Calculated properties

Crystal, Symmetry, Functional, Mean distance from the Cu site to its 10 nearest neighbours [Å]
CuIn2Ni, C2/m, PBEsol, 2.642